Calculated properties

Compound & Case & Theory & Remark & Quadrupole coupling C_Q of ¹⁷O [MHz] & Field-gradient asymmetry η \\
\hline
low-density amorphous InGaZnO$_4$ (5.53 g/cm³) & O atom (bonded to 1 In, 1 Ga and 2 Zn; 2.92 Å from the defect) at an O vacancy (charge 0; the missing O was bonded to 1 In and 2 Ga; nearest metals Ga at 1.6 Å, In at 1.7 Å, Ga at 2.5 Å, Zn at 3.0 Å and Ga at 3.5 Å) & DFT (r2SCAN) & such values missed their lab check; a learned potential made the glass & 2.58 & 0.63 \\